{"compound": "ZB GaN containing 4.17% strontium and 4.17% tin (cation basis)", "system": "zero external stress, random alloy modelled by one Ga44Sr2Sn2N48 SQS", "method": "HSE06 on r²SCAN+rVV10 geometries", "remark": "this method missed its lab check", "computed bandgap energy (counting any defect levels) [eV]": 2.0}